Computed values

We ran DFT-HSE06 on ordered CaSn₀.₅Ge₀.₅Te₂ (space group P2/m) and found that its computed largest eigenvalue gap in the neighborhood of the Fermi level is 1.615 eV and its computed energy gap between occupied and unoccupied states is 1.615 eV. We ran DFT-HSE06 on MgVO₃ (space group Cmcm) (remark: doubtful) and found that its computed largest eigenvalue gap in the neighborhood of the Fermi level is 4.102 eV. When a substitutional N impurity at the O site in Cu₂CdO₄ (space group I4₁/a) (1 out of 16) is calculated with DFT-PBEsol, the computed largest eigenvalue gap in the neighborhood of the Fermi level is 0.337 eV and the computed energy gap between occupied and unoccupied states is 0.337 eV. We ran r²SCAN+rVV10 on Hf₂Pt₂AlSb (space group Fdd2) and found that its computed largest eigenvalue gap in the neighborhood of the Fermi level is 1.141 eV and its computed energy gap between occupied and unoccupied states is 1.141 eV.